formula, symmetry, case, functional, remark, result
tetragonal RhSn2, "I4/mcm, tetragonal", "Ir_Rh, 1-in-8 replacement", N12, -, density of states within about 0.4 eV of the Fermi level 0.377 states/eV per atom
orthorhombic Al6S2OSe6, "Imm2, orthorhombic", -, LAK, doubtful: it includes the strain energy of another functional's geometry, energy of mixing from Al2SSe2 and Al2OSe2 in the Imm2 structure 0.981 meV/atom
tetragonal WPd12Sn3, "P4/mmm, tetragonal", "Pt_Pd (site 3 of 5), 8.33% Pt-doped", BEEF-vdW, -, density of states within about 0.4 eV of the Fermi level 0.521 states/eV per atom
delta′-dititanium nitride, -, "(1 0 1) facet, 11.2 Å slab", r2SCAN meta-GGA, -, density of states within about 0.2 eV of the Fermi level 0.700 states/eV per atom
hexagonal Sc4GeN3, "P63/mmc, hexagonal", "Sn_Ge, 16.7% Sn-doped", GAM, -, density of states within about 0.4 eV of the Fermi level 0.210 states/eV per atom
rock-salt ZrN, Fm-3m, -, r2SCAN meta-GGA, -, density of states within about 0.2 eV of the Fermi level 0.326 states/eV per atom; mean Fermi velocity 10.40 10⁵ m/s
hexagonal Y6FeSn2, "P-62m, hexagonal", "(10-10) facet, 7.0 Å slab", HSE06 hybrid DFT, -, net magnetic moment 0.04 μB per atom
Ta4NbMo5, P4/mmm, "(110) surface, 6.8 Å film", r2SCAN meta-GGA, -, work function 4.70 eV
rhombohedral Y8CP3S4, "R-3m, rhombohedral", "La_Y (next to 1 C, 2 P and 3 S), 1-in-16 replacement", r2SCAN meta-GGA, -, density of states within about 0.4 eV of the Fermi level 0.267 states/eV per atom
monoclinic W2TiVO8, "P2/m, monoclinic", "v_O (q = 0) (next to 2 V and 1 W), 24 atoms per supercell", r2SCAN+D3(BJ), not the ground state, density of states within about 0.4 eV of the Fermi level 0.332 states/eV per atom; spin polarisation near the Fermi level 25.34 %; net spin moment of the cell 5.918 μB; largest spin moment on one atom 1.787 μB
Sc4Si3, I-43d, "Ge substituting for Si, 1 in 12", HSE06 hybrid DFT, -, density of states within about 0.4 eV of the Fermi level 0.366 states/eV per atom
trigonal Mo2Ru3Co2, "P3m1, trigonal", "Ni_Co (site 4 of 4), 25% Ni-doped", PBEsol+DMFT, -, largest lasting moment of a d shell in the paramagnet 0.918 μB; largest instantaneous moment of a d shell 1.767 μB
tetragonal ZrWCoSi2, "I-4m2, tetragonal", -, SevenNet-0 (machine-learned potential), without LO-TO splitting, highest zone-center phonon frequency 485 cm⁻¹
orthorhombic WMo3C4, "Pmn21, orthorhombic", "(1 0 0) facet, 5.8 Å slab", DFT (PBEsol), -, work function 4.42 eV
Sc2Ni2In, -, "(100)-oriented slab, roughly 7 angstroms thick, using the ordered phase's crystallographic axes", DFT-LDA, -, density of states within about 0.2 eV of the Fermi level 0.747 states/eV per atom
trigonal Mn2AlO6, "P-31m, trigonal", "(10-10) facet, 12.2 Å slab", DFT (PBEsol), -, work function 6.04 eV